Formula  Space group  Case  Theory  Result
YHfCo$_4$  F-43m  Ca dopant on an Y site, substituted fraction x = 1/4  DFT-r2SCAN  unit cell dimension a 7.010 Å; avg. dopant–NN distance (16 neighbors) 2.934 Å; relative change in volume per atom -0.255 %
ilmenite-type LiNbO3  R-3  Te substituting for Nb, 1 in 8  DFT-PBEsol  net spin magnetisation per cell 1 μ_B; maximum local spin moment 0.136 μ_B
In$_2$SeS  Imm2  -  HSE06+D3(BJ)  calculated bandgap 1.44 eV
Ga$_4$AlPSb$_4$  R3m  Zn dopant on a Ga site (site 3 of 4), substituted fraction x = 1/12  N12  ΔE$_{sub}$ 0.54 eV